According to MACE-MPA-0 (machine-learned potential), Li substituting for Al in Ti3AlC2 (P63/mmc) (1 in 8) has a substitutional energy of 1.25 eV.
According to DFT-PBEsol, Al substituting for Zn (site 2 of 2) in ZrPd5Zn4 (P4/mmm) (1 in 16) has a substitutional energy of -0.72 eV.
At the hybrid DFT (HSE06) level, Zn on the Tl site (9-fold site) in GdTl9Te6 (#87) (1 in 18) (remark: doubtful: it includes the strain energy of another functional's geometry) shows a substitutional energy of 0.96 eV.
At the hybrid DFT (HSE06) level, Ni substituting for Al (site 2 of 3) in La2PtPd3Al4 (P-4m2) (1 in 16) (remark: doubtful: it includes the strain energy of another functional's geometry) shows a substitutional energy of 1.53 eV.
According to optB86b-vdW, Au substituting for Al (site 1 of 3) in MnAl6 (Cmcm) (1 in 24) (remark: doubtful: it includes the strain energy of another functional's geometry) has a substitutional energy of -0.16 eV.
According to DFT (r2SCAN), V substituting for W in SrWGaO5 (C2/c) (1 in 4) has a substitutional energy of -2.72 eV.
At the r2SCAN+rVV10 level, Ir on the Rh site in MgZrRh (#62) (1 in 8) shows a substitutional energy of -0.31 eV.
At the DFT-PBEsol level, Hf substituting for Zr (14-fold site) in Zr3AlN (Cmcm) (1 in 18) shows a substitutional energy of 0.08 eV.